Compound, Case, Theory, Remark, Areal density of contacts from the film's O to the electrode's Si [per nm²], Shortest length of contacts from the film's O to the electrode's Si [Å], Mean length of contacts from the film's O to the electrode's Si [Å], Areal density of contacts from the film's O to the electrode's Mo [per nm²], Shortest length of contacts from the film's O to the electrode's Mo [Å], Mean length of contacts from the film's O to the electrode's Mo [Å]
"short-circuited MoSi2/o-HfO2/MoSi2 heterostructure (polar Pca2_1 phase, Si-terminated electrodes, all layers (001)-oriented)", "8 cation planes thick, tetragonal MoSi2 strained to fit the film, abrupt single-domain model, polarization counted from cubic fluorite, at the interface that the polarization points away from", r2SCAN+rVV10, not checked against measurements, 7.6, 1.67, 1.69, 1.9, 2.39, 2.39